## MnNiBi₂O₆ in C2/c
r2SCAN+U results
E_form: -1.50 eV per atom

## Mn₂ScB₂ in I4/mmm
r2SCAN results
mass per unit volume: 5.32 g/cm^3
ΔE vs. competing phases: 55 meV atom⁻¹
cohesive energy per atom: 5.05 eV per atom
electronic DOS g(EF): 0.39 per eV per atom

## Cr₅Se₈ in C2/m
r2SCAN+rVV10 results
site magnetic moment (max.): 2.98 μB
saturation magnetisation μ_0M_s: 0.63 T
spin polarization ratio at the Fermi energy (absolute value): 84 %
lowest energy among non-FM spin configurations, referenced to FM: 10 meV per magnetic atom

## Bi₂Ag₂La in Cmcm
r2SCAN results
shear modulus: 27 GPa
Young's modulus: 72 GPa

## KTe2F9 in P-1, (11-1) surface
r2SCAN+rVV10 results
surface formation energy: 0.24 J m-2

## AuScSi in P6̄m2
r2SCAN results
bulk modulus K: 125 GPa

## Cd5Se4S in P3m1
r2SCAN results
average volume per atom: 28.1 Å3/atom

## SnZrTe₄ in Cmc2₁
r2SCAN+rVV10 results
E_form: -0.64 eV per atom

## BiSc₃O in Pm3̄m
r2SCANh results
average volume per atom: 18.4 Å3/atom

## VK₃O₄ in I4̄2m, (001) slab
r2SCAN+rVV10 results
remark: the crystal distorts in a learned potential
semi-local DFT ionization potential (IP): 4.71 eV
semilocal EA: 0.50 eV

## NdKTe₂ in R3̄m
HSE06 results
remark: 4f levels left out
computed smallest direct band-gap energy Eg,dir: 2.70 eV
computed Eg (with SOC): 1.58 eV

## Al₂CS in I4̄2d, Cu_Al
the study of a defect (r2SCAN, along one configuration coordinate) results
defect luminescence FWHM at 300 K: 0.31 eV
Huang–Rhys parameter S of the defect center: 4.8

## half-Heusler SnAuSc
r2SCAN results
shear modulus: 51 GPa
Young's modulus: 131 GPa

## PrAgAsP in P21/m
r2SCAN+rVV10 results
remark: 4f levels left out
computed band gap: 0.00 eV

## Cd₂MgS₃ in Cmc2₁, (100) slab
r2SCAN results
ionization potential: 6.63 eV

## NbMnLaCaO₆ in Pc
r2SCAN+U results
E_form: -3.19 eV per atom